First-principles data

Compound & Symmetry & Method & K0 [GPa] \\
\hline
Au4S4IBr3 & P1 & HSE06+D3(BJ) & 29 \\
Ag2CdSnTe4 & I-42m, No. 121 & PET-OMAD-S+D3(BJ) (machine-learned potential) & 49 \\
MgLu2O4 & Imma, No. 74 & GGA-PBEsol & 142 \\
ZnTiF6 & Fm-3m, No. 225 & GGA-PBEsol & 93 \\
HfTiMnRh & P4mm, No. 99 & MACE-MPA-0 (machine-learned potential) & 169 \\
In2Ga5Sb7 & R3m, No. 160 & MACE-MPA-0 (machine-learned potential) & 46 \\
Be3Zn3S4Te2 & P3m1, No. 156 & GGA-PBEsol & 73 \\
Ca2Sn2AsP & P4mm, No. 99 & PET-MAD-S 1.6 (machine-learned potential) & 46 \\
Mg2NbIn & P4/mmm & SOGGA11 & 68 \\
AgAuSn & R-3m, No. 166 & GGA-PBEsol & 82 \\
Ti4Ga3Si5 & Cm, No. 8 & PET-OMat-S (machine-learned potential) & 115 \\
Sc2SiO5 & Cmc21 & MACE-MPA-0 (machine-learned potential) & 118 \\